DFT results

At the strained cells' stresses (r2SCAN+rVV10) level, tetragonal Tl2HgSnSe4 (#121) (temperature: 300, carriers: holes, doping: 19) shows a longitudinal modulus M passed to AMSET of 51 GPa.